Calculated properties

Crystal; Case; Functional; Remark; Result
SiH₃ adsorbed on Si-precovered Mo(321) with 5.4 Si atoms per nm²; in-plane cell area 1.11 nm²; optB88-vdW//rev-vdW-DF2; "the same calculation in rev-vdW-DF2 missed its lab check on clean surfaces; an adsorbed state may be short-lived"; "formation energy (reference species: SiH₄(g), H₂(g)) -1.71 eV; adsorption energy difference from the bare surface (positive if weaker) 0.53 eV"
atomic O adsorbed on Si/Ti-terminated C54-TiSi2(131) (axes a < b < c); -; RPBE//rev-vdW-DF2; the same calculation in rev-vdW-DF2 missed its lab check; formation energy (reference species: H₂O(g), H₂(g)) -1.49 eV
interstitial H near the interface of Al2SiO5 on GaN(0001); 2.3 Å into the amorphous Al2SiO5 from interface 2, the N face, (000-1), of GaN against Al2SiO5, bonded to 2 O at charge +1, bonded to 1 Al at charge -1, Fermi level at the VBM of GaN, against H2 molecules; DFT-r2SCAN; "one site in one model; not checked against measurements"; "defect formation energy E_f for q = +1 -1.58 eV; defect formation energy E_f for q = -1 2.52 eV"
CHOH adsorbed on Ru(0001) precovered with 1,5-cyclooctadiene at 1.3 molecules per nm²; 1.59 nm² cell, cod: 1,5-cyclooctadiene; r2SCAN+rVV10//rev-vdW-DF2; "the same calculation in rev-vdW-DF2 missed its lab check on clean surfaces; an adsorbed state may be short-lived"; E_f [CH₄(g)/H₂O(g)/H₂(g) reference] 1.42 eV
Hf on Ga's site near the interface of amorphous Al2O3 on amorphous InGaZnO4; 0.4 Å into the amorphous InGaZnO4 from interface 2, at a site bonded to 5 O, Fermi level at the VBM of amorphous InGaZnO4, against hcp Hf and α-Ga; HISS; "one site in one model; a hybrid's energy for a metal is a doubtful reference; not checked against measurements"; defect formation energy E_f for q = +1 -8.37 eV
SiBr* on Si-terminated ZrSi₂(021) (c < a < b); -; r2SCAN+rVV10//rev-vdW-DF2; the same calculation in rev-vdW-DF2 missed its lab check; E_f [SiH₄(g)/HBr(g)/H₂(g) reference] -1.82 eV
chlorine substituting for oxygen in amorphous indium gallium oxide with In:Ga = 1:5; O position with first-shell Ga at 1.83, 1.95, 1.95 Å in the undefected host, EF at the CB minimum, (1/2)Cl₂ and (1/2)O₂ as energy references; HSE06 (relaxed in HSE06); "a learned potential made the glass; not checked against measurements; one site in one model; includes a lasting rearrangement of the glass"; E^f (q = +1) 2.08 eV
Si-terminated HfSi(210) (lattice constants b < c < a) with adsorbed COH; -; rev-vdW-DF2; this method missed its lab check; E_f [CH₄(g)/H₂O(g)/H₂(g) reference] 1.82 eV
c-C(O)CHCH₂CHCHCHCHCH/Rh(100); -; rev-vdW-DF2; this method missed its lab check; E_f [H₂O(g)/CH₄(g)/H₂(g) reference] 6.32 eV
cyclo[C(CH₃)CH₂CH₂CHCH] adsorbate on Al-terminated D023-ZrAl₃(110); -; optB88-vdW//rev-vdW-DF2; the same calculation in rev-vdW-DF2 missed its lab check; formation energy (reference species: CH₄(g), H₂(g)) 4.65 eV
interstitial H near the interface of amorphous HfO2 on amorphous In2O3; 0.6 Å into the amorphous In2O3 from interface 1, bonded to 1 O at charge +1, bonded to 2 Hf + 1 In at charge -1, Fermi level at the VBM of amorphous In2O3, against H2 molecules; DFT-r2SCAN; "one site in one model; its depth differs with its charge; not checked against measurements"; defect formation energy E_f for q = +1 -2.21 eV
interstitial Ga near the interface of amorphous HfO2 on amorphous InGaZn4O7; 5.0 Å into the amorphous HfO2 from interface 1, bonded to 6 O at charge +3, Fermi level at the VBM of amorphous InGaZn4O7, against α-Ga; DFT-r2SCAN; "one site in one model; not checked against measurements"; defect formation energy E_f for q = +3 -5.41 eV
O vacancy holding one H in amorphous In-W oxide (In:W = 5:1); site mean, EF set to the CBM, μ values = ½E(O₂) and ½E(H₂); DFT-r2SCAN; "a learned potential made the glass; not checked against measurements; single trapped electrons weren't searched, and may be lower in hybrids; some of its traps are shallow in r2SCAN, and may ionise in a larger cell"; E^f (q = -1) 4.43 eV
V_Ga near the HfO₂/GaN(0001) interface; Ga-polar (0001) GaN/HfO₂ interface 1, 6.1 Å deep in GaN, 4 N neighbours, EF = E_VBM(GaN), referenced to α-Ga; DFT-r2SCAN; "one site in one model; not converged with the cell's size; an unsure charge correction; not checked against measurements"; "defect formation energy E_f for q = -2 9.51 eV; defect formation energy E_f for q = -3 10.68 eV"
CCHCH2CHCCH2CH2CO adsorbed on Pt(111); -; optB88-vdW//rev-vdW-DF2; the same calculation in rev-vdW-DF2 missed its lab check; E_f [CH₄(g)/H₂O(g)/H₂(g) reference] 7.05 eV
O vacancy near the interface of ZrO₂/SiO₂ on the (001) surface of Si; 1.7 Å into the amorphous SiO2 from interface 3, the second interface of SiO2 with ZrO2, at a site bonded to 2 Si, Fermi level at the VBM of Si, against O2 molecules; DFT-r2SCAN; "one site in one model; not checked against measurements"; "defect formation energy E_f for q = +1 7.10 eV; defect formation energy E_f for q = 0 5.93 eV"
Al(iPr-amd)I adsorbed on Al/Cu-terminated θ-CuAl2(101); iPr-amd: N,N'-diisopropylacetamidinate; rev-vdW-DF2; this method missed its lab check; ΔEf (vs. Al(s), CH₄(g), NH₃(g), HI(g), H₂(g)) 3.21 eV
fluorine substituting for oxygen in amorphous gallium zinc oxide with Ga:Zn = 2:1; in place of an O atom that was bonded to Ga at 1.81 and 1.88 Å and Zn at 1.99 Å, Fermi level at the bottom of the conduction band, with 1/2 F₂ and 1/2 O₂ as references; DFT-r2SCAN; "a learned potential made the glass; not checked against measurements; one site in one model; includes a lasting rearrangement of the glass"; E^f (q = +1) -0.21 eV
interstitial F in amorphous In-Zn oxide (In:Zn = 2:1); at a site where it rests at charge -1 as a fluoride ion, with F bonded to Zn at 2.07 Å, In at 2.12 Å, Zn at 2.49 Å, Fermi level at the conduction band minimum, against ½F2; DFT-r2SCAN; "a learned potential made the glass; not checked against measurements; one site in one model; includes a lasting rearrangement of the glass"; E^f (q = -1) -3.23 eV
Mo_Si defect near the amorphous SiO₂/1L MoS₂ interface; 5.3 Å into the amorphous SiO2 from interface 2, at a site bonded to 4 O, Fermi level at the VBM of monolayer MoS2, against bcc Mo and Si; HISS; "one site in one model; a hybrid's energy for a metal is a doubtful reference; not checked against measurements"; "defect formation energy E_f for q = +1 4.46 eV; defect formation energy E_f for q = 0 4.95 eV"
Zn replacing Al near the interface of an amorphous Al₂O₃ layer on amorphous In₃GaZn₂O₈; 0.7 Å into the amorphous Al2O3 from interface 2, at a site bonded to 5 O, Fermi level at the VBM of amorphous In3GaZn2O8, against hcp Zn and fcc Al; DFT-r2SCAN; "one site in one model; not checked against measurements"; defect formation energy E_f for q = -1 5.30 eV
SiH₂I on Co/Si-terminated CoSi(100) with preadsorbed acac (2.6 nm⁻²); 1.56 nm² cell, acac: acetylacetonate; RPBE//rev-vdW-DF2; the same calculation in rev-vdW-DF2 missed its lab check on clean surfaces; E_f [SiH₄(g)/HI(g)/H₂(g) reference] -0.87 eV
SiH2CH3 adsorbed on Si-terminated CoSi2(111) precovered with 16.1 Si per nm²; 1.12 nm² cell; RPBE//rev-vdW-DF2; the same calculation in rev-vdW-DF2 missed its lab check on clean surfaces; "E_f [CH₄(g)/SiH₄(g)/H₂(g) reference] 0.00 eV; adsorption energy difference from the bare surface (positive if weaker) -0.01 eV"
N replacing O near the interface of an amorphous HfO₂ layer on amorphous In₃GaZn₂O₈; 6.4 Å into the amorphous In3GaZn2O8 from interface 1, at a site bonded to 1 Ga + 2 In + 1 Zn, Fermi level at the VBM of amorphous In3GaZn2O8, against N2 molecules and O2 molecules; HISS; "one site in one model; includes a wider rearrangement of the stack; not converged with the cell's size; its depth differs with its charge; not checked against measurements"; "defect formation energy E_f for q = +5 -4.72 eV; defect formation energy E_f for q = +4 -3.42 eV"
Si vacancy near the SiO₂/Si₀.₇₅Ge₀.₂₅(001) interface (Si₀.₇₅Ge₀.₂₅ strained to Si); z = 0.9 Å into Si₀.₇₅Ge₀.₂₅ from interface 1, NN: 2 O + 2 Si, EF = Si₀.₇₅Ge₀.₂₅ VBM, against Si; DFT-HSE06; "one site in one model; includes a wider rearrangement of the stack; its rebonding leaves an atom further out short of a bond; not checked against measurements"; defect formation energy E_f for q = -2 3.31 eV
NH2 adsorbed on Ru/Si-terminated CsCl-type RuSi(110) precovered with 10.3 Si per nm²; 0.97 nm² cell; rev-vdW-DF2; this method missed its lab check on clean surfaces; "formation energy (reference species: NH₃(g), H₂(g)) -0.69 eV; adsorption energy difference from the bare surface (positive if weaker) -0.39 eV"
cyclo[CCHCHCHCH] adsorbed on Al/Ir-terminated IrAl(110) precovered with 4.9 AlCl per nm²; in-plane cell area 1.02 nm²; r2SCAN+rVV10//rev-vdW-DF2; "the same calculation in rev-vdW-DF2 missed its lab check on clean surfaces; the layer rearranges into a higher form than its reference, and a lower one may exist"; "formation energy (reference species: CH₄(g), H₂(g)) 6.82 eV; adsorption energy difference from the bare surface (positive if weaker) 0.42 eV"
H adatom on Al/Ni-terminated NiAl(110) with 7.5 CH₃ per nm² preadsorbed; in-plane cell area 0.94 nm²; rev-vdW-DF2; "this method missed its lab check on clean surfaces; the layer rearranges into a lower form than its reference"; "energy of formation from H₂(g) -0.34 eV; adsorption energy difference from the bare surface (positive if weaker) -0.03 eV"
single added water, H₂O or 2OH, in amorphous Ga–Zn–O (Ga:Zn = 5:1 at.); average over sites adjoining voids, EF set to the CBM, water-vapour reference; HSE06 (relaxed in HSE06); "a learned potential made the glass; not checked against measurements, and a related check on crystals missed; without dispersion"; "defect formation energy in charge state 0, two-hydroxyl configuration -0.29 eV; formation energy, charge 0, as a whole molecule -0.28 eV"
CH3CH2CH2CH adsorbed on Mo/Si-terminated tetragonal MoSi2(110); -; RPBE//rev-vdW-DF2; the same calculation in rev-vdW-DF2 missed its lab check; formation energy (reference species: CH₄(g), H₂(g)) 3.53 eV
In vacancy close to the interface between Al₂O₃ and the In-terminated InP(001) surface; 9.4 Å into the InP from interface 2, the lower cation-terminated (001) face of InP against Al2O3, at a site bonded to 4 P, Fermi level at the VBM of InP, against tetragonal In; DFT-HSE06; "one site in one model; the defect moves or rebonds away from this site; a hybrid's energy for a metal is a doubtful reference; not checked against measurements"; "defect formation energy E_f for q = +1 2.59 eV; defect formation energy E_f for q = 0 3.82 eV; defect formation energy E_f for q = -1 5.12 eV"
In on As's site near the interface of HfO2 on In-terminated InAs(001); 8.2 Å into the InAs from interface 1, the upper cation-terminated (001) face of InAs against HfO2, at a site bonded to 4 In, Fermi level at the VBM of InAs, against tetragonal In and grey As; HISS; "one site in one model; includes a wider rearrangement of the stack; its depth differs with its charge; a hybrid's energy for a metal is a doubtful reference; not checked against measurements"; defect formation energy E_f for q = +4 2.47 eV